Computed values

Q: What does RPBE on r2SCAN+rVV10 geometries give for the short-circuited CoSi2/o-Hf0.5Zr0.5O2/CoSi2 heterostructure (polar Pca2_1 phase, Si-terminated electrodes, all layers (001)-oriented) (8 cation planes thick, ordered alloy, fluorite-type CoSi2 strained to fit the film, abrupt single-domain model, polarization counted from cubic fluorite, with 1/2 O added for each outermost cation at its top interface, at the top electrode) (remark: the same calculation in r2SCAN+rVV10 missed its lab check; the electrode is strained by up to 5.1%; includes any change in the interface's bonding)?
A: The electron barrier change ΔΦ_n upon polarization switching (away from the electrode minus toward it) is 1.36 eV.

Task: estimate the r2SCAN on r2SCAN+rVV10 geometries result for R3m γ-InSe with 3.12% Ge_In (Ge concentration 5.3×10²⁰ cm⁻³) (bulk, neutral dopants in a periodic supercell, site with 3 Se and 1 In neighbors above the layer midplane (along z), pristine r2SCAN+rVV10 lattice constants, 3m site symmetry, SOC neglected) (remark: not checked against measurements; another form is close in energy, and other methods may prefer it; a negative gap means that bands overlap; its carriers are neither clearly free nor bound).
Answer: calculated occupied–unoccupied gap of the doped cell on the sampled k-grid -0.173 eV

Q: What does HSE06-D3(BJ)//r2SCAN+rVV10 give for the reaction O-H* + InMe2(dmp) → O-InMe(dmp)* + CH4 (first ligand exchange; dmp = 3-dimethylaminopropyl) on hydroxylated bixbyite In2O3(111), with 3.4 bridging OH per nm² (1.78 nm² cell) (remark: not checked against measurements)?
A: The E_rxn (separated products vs. separated reactants) is -1.63 eV, the reaction energy at the most stable site found, from separated reactants to separated products is -2.23 eV, the reaction energy ΔE, separated reactants → adsorbed products (before desorption) is -1.90 eV and the ΔE_des of the gaseous product is 0.27 eV.

Task: estimate the r2SCAN+rVV10 result for the etch step (*Si)(*SiH)2SiH + H2O(g) + H2O(g) → (*SiH)2SiH(OH) + *SiH + H2O(g) (H2O breaking the Si-Si back bond, with a second H2O as the proton's relay) on Si(110) with a monolayer of H (one on each outermost Si atom) (lateral cell size: 1.25 nm²) (remark: not checked against measurements).
Answer: pre-reaction coadsorption energy of the two molecules (negative values indicate binding) -0.54 eV, energy of reaction for infinitely separated reactants and products -0.21 eV, reaction energy from separated reactants to separated products at the most favorable site found -0.28 eV, energy of the adsorbed products relative to the separated reactants -0.58 eV and E_des of the gaseous product 0.38 eV

Task: estimate the r2SCAN+rVV10 on rev-vdW-DF2 geometries result for an ordered monolayer of the phosphonic acid C8H19O3P (R-PO(OH)2 → RPO3H* + ½ H2, R = octyl) on clean (100) facet of TiC (3.57 × 10¹⁴ molecules/cm², 1 per cell) (remark: this kind of calculation missed its lab check; such changes were mostly too negative).
Answer: ΔΦ -0.13 eV

Task: estimate the RPBE//r2SCAN+rVV10 result for the reaction O-SiMe3* + Ti(OiPr)4 → O-Ti(OiPr)3* + SiMe3(OiPr) (inhibitor's displacement; following O-H* + SiMe3(NMe2) → O-SiMe3* + HNMe2; the grafted Si is bonded to one O of the surface) on α-cristobalite SiO2(101) with 4.9 single silanols per nm² (1.63 nm² cell) (remark: not checked against measurements; a higher saddle may lie on the way; a lower path may exist).
Answer: forward reaction barrier from the adsorbed state 2.89 eV, ΔE‡ measured from the infinitely separated reactants 3.16 eV, reverse barrier height with respect to the products in their adsorbed state 2.00 eV and overall energy barrier including desorption (largest rise from any state to a later one) 3.16 eV

Task: estimate the r²SCAN result for Be_Zr in monoclinic ZrO2 (charge -2, C1 symmetry, local vibrational mode: the 2nd highest of 2) (remark: may lie within the host's longitudinal optical band).
Answer: fraction of the mode's kinetic energy localized on the defect's Be atom 0.44, mode kinetic energy fraction on O at 1.55 Å from the defect's Be 0.35, mode kinetic energy fraction on O at 1.53 Å from the defect's Be 0.09 and mode kinetic energy fraction on O at 1.58 Å from the defect's Be 0.02

Task: estimate the HSE06//r2SCAN+rVV10 result for β-Si3N4(10-10) with 4.5 NH2 and 4.5 NH per nm², after adsorbing 6.0 HCl per nm² (1.32 nm² cell).
Answer: highest occupied energy level in the top half of the slab with respect to vacuum -6.25 eV and LUMO level of the upper half of the slab relative to vacuum -0.96 eV

Q: What does LDA on r2SCAN+rVV10 geometries give for Si-for-Hf substitution at the (010)-plane 180° ferroelectric domain wall in o-phase (Pca2_1) Hf0.5Zr0.5O2 (tetragonal pattern unchanged across the wall, polar layers unshifted, cations ordered in alternating planes ⊥ c, charge q = 0, defect position (0, 0, 0) in nonpolar parent-cell coordinates, wall area 53 Å²/defect, non-crossing wall motion (each O stays in its own cation tetrahedron)) (remark: not checked against measurements; the defect partly reverses its neighbours; may be far too low, as this method favours a form midway through the step)?
A: The easier-direction activation barrier for a domain-wall step across the defect is 0.104 eV and the barrier to the wall stepping through the defect in the less favorable direction is 0.426 eV.

Q: What does PBEsol ΔSCF on r2SCAN+rVV10 geometries give for a C atom (in C8H20N2Si; bonded to 3 H and C; one of 4 alike) of reacted SiH2(NEt2)2 (split into C8H20N2Si (on O and Ru) and 2 × H (on Ru)) on Ru(0001)-(2×2) with 0.25 ML of O in hcp sites (areal coverage of 0.57 per square nanometer) (remark: not checked against measurements; other products may be lower)?
A: The core-level C 1s binding-energy shift (relative to C bonded to 3 H and C in gaseous SiH2(NEt2)2, after adding the adsorbate-free surface's work function) is -0.16 eV.

Q: What does optB88-vdW//rev-vdW-DF2 give for the reaction CH3CH2OH* → CH3CH2O* + H* on Rh(111) precovered with 2.5 Me-amd per nm² (1.57 nm² cell, Me-amd: N,N'-dimethylacetamidinate) (remark: not checked against measurements)?
A: The surface reaction energy ΔE, each adsorbate in its own cell is -0.04 eV.

Task: estimate the ωB97M-V without VV10//ωB97X-D3(BJ) result for gaseous TeCl(NEt2) (name: chloro(diethylamido)tellurium) (remark: not checked against measurements).
Answer: average static electronic dipole polarizability 16.8 Å^3

Q: What does r2SCAN+rVV10//rev-vdW-DF2 give for NH2NH adsorbate on Ir(111) with a preadsorbed Me-amd density of 2.5 nm⁻² (1.61 nm² cell, Me-amd: N,N'-dimethylacetamidinate) (remark: the same calculation in rev-vdW-DF2 missed its lab check on clean surfaces)?
A: The formation energy with NH3(g) and H2(g) as reference states is 0.87 eV.

Q: What does HSE06 ΔSCF give for a Hf atom (bonded to 5 O at 1.93 to 2.17 Å; 2.2 Å from the defect's centre; 0.8 Å into the amorphous SiO2 from the SiO2/Hf0.5Zr0.5O2 interface nearest the channel's lower face) at an O vacancy (charge 0; 0.8 Å into the amorphous SiO2 from the SiO2/Hf0.5Zr0.5O2 interface nearest the channel's lower face) in a stack of Si(001)/SiO2/Hf0.5Zr0.5O2 stack (remark: atoms' shifts narrowly missed their lab check; one small model of the interface; atoms move off their sites; without the defect, a final state kept from drawing electrons into an empty level; a final state kept from drawing electrons into an empty level; the frozen core made Hf's shifts 21% too large in test molecules)?
A: The defect-induced shift in the Hf 4f binding energy of the same atom is -0.37 eV.

Q: What does r²SCAN give for wurtzite GaN with 8.33% Zn and 8.33% Zr on the cation sublattice (film orientation (0001), biaxial strain -2%, one Ga40Zn4Zr4N48 SQS, switching path: uniform, via layered hexagonal) (remark: the same calculation in r2SCAN+rVV10 missed its lab check; real films switch at far lower fields)?
A: The intrinsic coercive field from the maximum slope of the switching path, forward is 42.9 MV/cm and the intrinsic switching field from the maximum slope of the energy path, backward is 42.0 MV/cm.

Q: What does LAK with a full core hole on r2SCAN geometries give for an O atom (neighbours Ga at 1.81 Å (which has 4 O), Ga at 1.81 Å (4 O), Zn at 2.07 Å (4 O); 3.29 Å from the defect) at an O vacancy (charge +2; the missing O was bonded to 2 Ga and 1 Zn; nearest metals Ga at 1.6 Å, Ga at 2.0 Å, Zn at 2.0 Å, Zn at 3.0 Å and Zn at 3.4 Å) in amorphous gallium-zinc oxide (1:1 Ga:Zn) (remark: such values missed their lab check; a learned potential made the glass; includes a lasting rearrangement of the glass)?
A: The shift in the O K-edge absorption threshold with respect to the same atom without the defect is -0.08 eV and the centre-of-gravity shift of the O K-edge absorption spectrum with respect to the same atom in the defect-free cell is 0.39 eV.

Task: estimate the GGA-PBEsol result for C transport along the symmetric Σ13 (510)[001] tilt grain boundary in bcc Mo (remark: the same calculation in r2SCAN missed its lab check).
Answer: Arrhenius activation energy for diffusion along [001], including any point-defect formation term 1.64 eV, Arrhenius activation energy for diffusion along [1-50], including any point-defect formation term 3.08 eV, activation energy difference relative to bulk diffusion, along the easiest direction 0.31 eV and ΔQ + E_seg for the direction of lowest activation energy, with ΔQ = Q_gb − Q_bulk -2.36 eV

Task: estimate the DD-PBE0 on HSE06 geometries result for Li on Al's site next to Li on Al's site in wurtzite AlN [P63mc] (charge -1, spin 1/2, about C1 symmetry, nucleus: N with 1 N at 1.40 Å, 2 Al at 1.93 to 1.94 Å and 1 Li at 2.03 Å, 1.4 Å from the atom with the most spin) (remark: the ground state is unsure).
Answer: ¹⁴N isotropic hyperfine coupling constant 15.0 MHz, dipolar hyperfine coupling T of ¹⁴N (A∥ = A_iso + 2T) 19.8 MHz and Voronoi spin population of the atom 0.380 electrons

Task: estimate the RPBE//rev-vdW-DF2 result for SiHCl2 adsorbed on the Si-terminated CoSi2(111) surface pre-covered by 9.0 Cl nm⁻² (periodic surface cell of 1.12 square nanometres) (remark: the same calculation in rev-vdW-DF2 missed its lab check on clean surfaces; may include a further rebuilding of the surface).
Answer: ΔE_form with HCl, SiH4 and H2 gases as the energy reference 1.29 eV and adsorption energy penalty vs. the clean surface (positive = weaker binding) 3.03 eV

Q: What does HSE give for a nearest-neighbor Al_Hf–Y_Hf pair in baddeleyite-type HfO2 (charge -1, spin 1/2, about C1 symmetry, nucleus: Hf with 7 O at 2.02 to 2.31 Å, 2.14 Å from the atom with the most spin) (remark: this charge is never the stable one; the isotropic part lacks core polarization)?
A: The ¹⁷⁷Hf isotropic hyperfine parameter a_iso is -23.7 MHz and the ¹⁷⁷Hf anisotropic hyperfine parameter b (A∥ = a + 2b) is 0.88 MHz.

Q: What does HSE give for Au on Ga's site in zinc-blende GaP [F-43m] (charge +1, spin 3/2, about Td symmetry, nucleus: P with 4 Ga at 2.36 to 2.37 Å, 5.95 Å from the atom with the most spin, mean of 12 alike) (remark: the ground state is unsure; the isotropic part lacks core polarization)?
A: The isotropic ³¹P hyperfine coupling constant is 10.4 MHz and the b(³¹P) (A∥ = a + 2b) is 5.45 MHz.

Q: What does G0W0@ωB97X-D3(BJ)//ωB97X-D3(BJ) give for gaseous SnCl4(thf) (name: tetrachloro(tetrahydrofuran)tin)?
A: The E_B of occupied level 1 (numbered from the HOMO, degenerate levels grouped) is 11.2 eV.

Task: estimate the HSE result for Ti_Mg in Mg1 O1 (charge 0, spin 1, about C2h symmetry, nucleus: O with 5 Mg at 2.03 to 2.10 Å and 1 Ti at 2.19 Å, 2.19 Å from the atom with the most spin, mean of 2 alike).
Answer: ¹⁷O Fermi contact term 1.19 MHz, A_dip(¹⁷O) (A∥ = A_iso + 2A_dip) 1.63 MHz, e²qQ/h for ¹⁷O -0.22 MHz, η_Q 0.46, Voronoi spin population of the atom 0.054 electrons and spin-up minus spin-down p occupation in the atom's PAW sphere 0.014 electrons

Q: What does ωB97M-V//ωB97X-D3(BJ) give for the gas-phase protolysis SiH(N(CH3)2)3 + N2H4 → SiH(N(CH3)2)2(NHNH2) + HN(CH3)2?
A: The Eckart tunneling coefficient of the highest-lying transition state at 100 °C is 3.7, the Eckart tunneling coefficient of the highest-lying transition state at 200 °C is 2.1, the Eckart tunneling coefficient of the highest-lying transition state at 300 °C is 1.6 and the Eckart tunneling coefficient of the highest-lying transition state at 400 °C is 1.4.